DFT results

With B3LYP, we obtain for Sr2HfZrO6 in P4/m a calculated direct band gap of 5.586 eV.